When a regular O atom near the interface of SiO2 on 4H-SiC(1-100) (1.3 Å into the amorphous SiO2 from interface 2, total charge +1, reaction: H in a bond of the channel → H on the interface's O) is calculated with HSE06 + transition-state theory with a kT/h prefactor (remark: one path at one site in one model; the bonds that change differ from those named; not checked against measurements), the lg(kf/s⁻¹), ZPE-corrected, at 125 °C is 2.6, the lg(kf/s⁻¹), ZPE-corrected, at 400 °C is 7.0, the log10(k_reverse [s⁻¹]) at 125 °C, incl. ZPE is -7.3 and the log10(k_reverse [s⁻¹]) at 400 °C, incl. ZPE is 1.2.
We ran r²SCAN + transition-state theory with a kT/h prefactor on a regular Si-O bond near the interface of SiO2 on Si0.75Ge0.25(001) strained to Si (0.8 Å into the amorphous SiO2 from interface 1, total charge 0, reaction: among the atoms of Si-O + HCl, a step that breaks Cl-H and forms Si-Cl and O-H) (remark: one path at one site in one model; a more direct path may be much lower; not checked against measurements) and found that its lg(kf/s⁻¹), ZPE-corrected, at 125 °C is -5.0 and its lg(kf/s⁻¹), ZPE-corrected, at 400 °C is 2.6.
We ran HSE06 + transition-state theory with a kT/h prefactor on a near-interface Ge dangling bond backed by three Ge, GeO2 on Ge(001) (1.5 Å into the Ge from interface 2, total charge 0, reaction: Ge• + NH3 → Ge-NH2 + H) (remark: one path at one site in one model; the bonds that change differ from those named; the released atom ends up bonded, not free; an end point may not be fully relaxed; may include a change elsewhere in the stack; not checked against measurements) and found that its lg(kf/s⁻¹), ZPE-corrected, at 125 °C is -2.7, its lg(kf/s⁻¹), ZPE-corrected, at 400 °C is 3.9, its log10(k_reverse [s⁻¹]) at 125 °C, incl. ZPE is -0.4 and its log10(k_reverse [s⁻¹]) at 400 °C, incl. ZPE is 5.3.
When a Si dangling bond (backed by two Si and one Ge, a centre of the Pb family) near the interface of SiO2 on Si0.5Ge0.5(001) coherently strained to Si (0.9 Å into the Si0.5Ge0.5 from interface 1, total charge 0, reaction: Si-H + HF → Si-F + H2) is calculated with r²SCAN + transition-state theory with a kT/h prefactor (remark: one path at one site in one model; not checked against measurements), the lg(kf/s⁻¹), ZPE-corrected, at 125 °C is -4.7 and the lg(kf/s⁻¹), ZPE-corrected, at 400 °C is 2.7.